HSE06+D3(BJ) run on MgPbBr4 [No. 10], Sn(Pb), site fraction 1/4 (remark: doubtful: it includes the strain energy of another functional's geometry) finished: substitution energy = 0.5 eV